Q: What does r2SCAN+rVV10 give for C8H5MnO3 [P21/c]?
A: The mean net atomic charge of Mn from Bader analysis is 1.04 e, the mean net atomic charge of H from Bader analysis is 0.11 e, the mean net atomic charge of C from Bader analysis is 0.26 e and the mean net atomic charge of O from Bader analysis is -1.22 e.

Q: What does DFT-r2SCAN give for LiYb(CO3)2 [C2/c]?
A: The mean net atomic charge of Li from Bader analysis is 0.90 e, the mean net atomic charge of Yb from Bader analysis is 2.27 e, the mean net atomic charge of C from Bader analysis is 2.39 e and the mean net atomic charge of O from Bader analysis is -1.33 e.

Q: What does DFT-r2SCAN give for GaP3O9 [Cc]?
A: The mean net atomic charge of Ga from Bader analysis is 2.18 e, the mean net atomic charge of P from Bader analysis is 3.92 e and the mean net atomic charge of O from Bader analysis is -1.55 e.

Q: What does DFT-r2SCAN give for ZrAuAl [Pnma]?
A: The mean net atomic charge of Zr from Bader analysis is 1.57 e, the mean net atomic charge of Au from Bader analysis is -3.03 e and the mean net atomic charge of Al from Bader analysis is 1.46 e.

Q: What does DFT-r2SCAN give for Cu3Au12Zn [P4/mmm]?
A: The mean net atomic charge of Cu from Bader analysis is 0.42 e, the mean net atomic charge of Au from Bader analysis is -0.16 e and the mean net atomic charge of Zn from Bader analysis is 0.71 e.

Task: estimate the r2SCAN+rVV10 result for AsBaBiZn [I4/mmm].
Answer: mean net atomic charge of Ba from Bader analysis 1.28 e, mean net atomic charge of Zn from Bader analysis 0.45 e, mean net atomic charge of Bi from Bader analysis -0.53 e and mean net atomic charge of As from Bader analysis -1.20 e

Task: estimate the DFT-r2SCAN result for BiF8Fr3 [P63mc].
Answer: mean net atomic charge of Fr from Bader analysis 0.95 e, mean net atomic charge of Bi from Bader analysis 3.00 e and mean net atomic charge of F from Bader analysis -0.73 e

Task: estimate the DFT-r2SCAN result for Ag4BaIn [F-43m].
Answer: mean net atomic charge of Ba from Bader analysis 1.19 e, mean net atomic charge of Ag from Bader analysis -0.27 e and mean net atomic charge of In from Bader analysis -0.10 e

Task: estimate the DFT-r2SCAN result for YPdAl [P21/m].
Answer: mean net atomic charge of Y from Bader analysis 1.64 e, mean net atomic charge of Pd from Bader analysis -2.53 e and mean net atomic charge of Al from Bader analysis 0.88 e

Task: estimate the DFT-r2SCAN result for AsNiPd [P4/nmm].
Answer: mean net atomic charge of Ni from Bader analysis 0.14 e, mean net atomic charge of Pd from Bader analysis -0.02 e and mean net atomic charge of As from Bader analysis -0.12 e

Task: estimate the r2SCAN+rVV10 result for C2SeY4 [R-3m].
Answer: mean net atomic charge of Y from Bader analysis 1.54 e, mean net atomic charge of C from Bader analysis -2.36 e and mean net atomic charge of Se from Bader analysis -1.44 e

Q: What does r2SCAN+rVV10 give for Cs2NpPaS4 [P2/m]?
A: The mean net atomic charge of Cs from Bader analysis is 0.75 e, the mean net atomic charge of Pa from Bader analysis is 2.08 e, the mean net atomic charge of Np from Bader analysis is 1.79 e and the mean net atomic charge of S from Bader analysis is -1.34 e.